Relaxed structures from a DFT study of the aqueous cleavage of the Si-O bond of Si(OH)2-O in the ring Si(OH)2O(SiH2O)3 (a cluster model of SiO2) by F⁻ with NH4⁺; 3 further explicit waters, its parts already together

They can include metastable forms and fragments. Learned potentials proposed many of the starting structures.

The reactants' complex (1 F, 18 H, 1 N, 9 O and 4 Si atoms, singlet), relaxed in B3LYP-D4 in a continuum of water:
33
pbc="F F F"
O -1.273 0.548 -1.023
Si -0.32 -0.678 -1.516
O -0.046 -0.657 -3.116
O -1.063 -2.078 -1.15
Si -1.921 -2.923 -0.039
O -1.32 -2.624 1.456
Si -0.066 -2.447 2.49
O 1.077 -1.466 1.825
Si 2.017 -1.241 0.49
O 1.109 -0.62 -0.718
F -0.377 2.797 -1.668
N 1.476 2.766 0.22
O 0.408 1.408 2.466
O 0.583 1.84 -3.892
O -2.123 0.864 1.57
H -0.972 1.489 -1.267
H 0.201 0.226 -3.509
H -3.329 -2.484 -0.052
H -1.778 -4.356 -0.359
H 0.533 -3.77 2.761
H -0.558 -1.787 3.711
H 2.58 -2.543 0.075
H 3.058 -0.258 0.837
H 1.748 3.714 0.499
H 1.096 2.255 1.052
H 0.745 2.812 -0.548
H 2.308 2.278 -0.129
H 0.811 0.526 2.536
H -0.527 1.216 2.202
H 0.063 2.165 -4.643
H 0.217 2.311 -3.093
H -1.886 0.692 0.628
H -2.473 0.023 1.902

The products' complex (1 F, 18 H, 1 N, 9 O and 4 Si atoms, singlet), relaxed in B3LYP-D4 in a continuum of water:
33
pbc="F F F"
O -0.183 -1.652 -0.861
Si 1.337 -1.471 -0.291
O 1.489 -0.678 1.064
O 2.253 -0.843 -1.506
Si 2.23 -0.521 -3.109
O 0.956 0.441 -3.482
Si -0.277 1.37 -2.934
O 0.097 2.004 -1.475
Si 1.205 2.586 -0.408
O 1.059 1.824 1.031
F 1.893 -2.992 -0.14
N -0.293 -1.028 3.068
O -2.268 -0.378 0.279
O -2.373 -2.634 1.88
O -1.434 1.468 2.091
H -0.924 -1.144 -0.443
H 1.269 0.809 1.058
H 2.095 -1.772 -3.884
H 3.48 0.191 -3.44
H -1.494 0.551 -2.781
H -0.48 2.458 -3.911
H 2.554 2.38 -0.987
H 0.924 4.017 -0.173
H -0.992 -1.74 2.773
H -0.77 -0.115 3.124
H 0.462 -0.95 2.323
H 0.107 -1.276 3.977
H -2.917 -0.022 -0.345
H -2.038 0.363 0.897
H -2.029 -3.376 1.36
H -2.467 -1.896 1.234
H -0.551 1.741 1.741
H -1.92 2.286 2.272

An intermediate (1 F, 18 H, 1 N, 9 O and 4 Si atoms, singlet), relaxed in B3LYP-D4 in a continuum of water:
33
pbc="F F F"
O -2.462 -1.65 1.544
Si -1.088 -1.084 0.775
O -1.961 -0.884 -0.732
O -0.66 0.532 0.695
Si 0.208 1.537 1.64
O 1.757 1.021 1.848
Si 2.708 -0.287 2.087
O 2.448 -1.394 0.89
Si 1.465 -2.695 0.586
O -0.008 -2.183 0.11
F -0.212 -1.196 2.318
N -0.167 0.421 -2.448
O 2.549 0.099 -1.62
O -3.353 1.444 -0.876
O -1.308 2.985 -1.866
H -2.313 -1.885 2.471
H -2.417 -1.679 -1.043
H 0.287 2.834 0.936
H -0.42 1.704 2.968
H 4.105 0.166 1.954
H 2.458 -0.902 3.405
H 1.408 -3.547 1.791
H 2.072 -3.418 -0.548
H -0.825 -0.175 -1.894
H -0.228 0.18 -3.442
H -0.453 1.413 -2.31
H 0.812 0.286 -2.118
H -2.087 2.51 -1.479
H 2.615 -0.402 -0.785
H -4.093 1.336 -1.491
H -2.911 0.555 -0.837
H 2.939 0.964 -1.419
H -0.865 3.396 -1.108
